compound & symmetry & system & method & remark & result \\
\hline
IrCo$_{2}$Al & Immm & - & DFT (PBE) & - & mean density of states in a window of roughly ±0.2 eV centred on E$_{F}$ 1.016 states/eV per atom; average band velocity magnitude at E$_{F}$ 2.375 10⁵ m/s; spin polarisation of the electronic states near the Fermi level -54.75 %; maximum spin magnetic moment on a single atom 1.578 Bohr magnetons \\
In & Im$\bar{3}$m & - & DFT (PBEsol) & - & mean density of states in a window of roughly ±0.2 eV centred on E$_{F}$ 0.452 states/eV per atom; average band velocity magnitude at E$_{F}$ 15.26 10⁵ m/s \\
Ti$_{2}$NbN$_{3}$ (001) surface & I4/mmm & slab thickness = 12.9 Å & DFT (PBE) & - & mean density of states in a window of roughly ±0.2 eV centred on E$_{F}$ 0.484 states/eV per atom \\
L1₁-ordered PtCu (11$\bar{2}$0) surface & - & slab thickness = 5.4 Å & DFT (PBEsol) & doubtful & mean density of states in a window of roughly ±0.2 eV centred on E$_{F}$ 0.679 states/eV per atom \\